Cd(OH)F (space group P212121) by r2SCAN+rVV10 -> density-of-states mass of the electrons 0.38 mₑ, density-of-states mass of the holes 10.07 mₑ, electrons' least distance to the next band, among the states near their edge 3.93 eV, electron mass in the lightest direction 0.36 mₑ, electron mass in the heaviest direction 0.41 mₑ, distance from the electrons' edge to the other spin's 0.00 eV
B3 BeS by r2SCAN meta-GGA -> density 2.36 g/cm³, energy above competing phases -99 meV/atom, cohesive energy 4.60 eV/atom; vs experimental value: density 2.36 g/cm³ (ZnS type), cohesive energy 824 kJ/mol, or 4.27 eV per atom (heats of formation)
GaBe2Si2N5 (space group P21, No. 4) by r2SCAN meta-GGA -> formation energy -1.21 eV per atom
Co5Nb (space group P4/mmm, No. 123) by r2SCAN meta-GGA -> calculated band gap 0.00 eV
Mg2FeIr5B2 (space group P4/mbm), neutral Mg vacancy, Mg-rich by r2SCAN meta-GGA -> formation energy 3.17 eV
RuCo2V (space group Cmcm, No. 63) by r2SCAN meta-GGA -> formation energy -0.07 eV per atom
Ti3N2 (space group Cmcm, No. 63) by r2SCAN meta-GGA -> shear modulus 97 GPa, Young's modulus 255 GPa
Ni3U3Sb4 (space group I-43d, No. 220) by DFT (PBEsol) -> bulk modulus 125 GPa
Zr11Lu12PO41N (011) (space group Cm, No. 8) by r2SCAN meta-GGA -> surface energy 1.17 J/m²
AlFe2B2 MAB phase, elements: metals by r2SCAN meta-GGA -> energy of the cheapest swap of two unlike atoms 1.98 eV
In4Lu2O9 (space group P63cm, No. 185) by HSE06 hybrid DFT -> calculated band gap 2.94 eV
Cd2Rh3Sc2 (space group I4/mmm, No. 139) by r2SCAN meta-GGA -> shear modulus 50 GPa, Young's modulus 132 GPa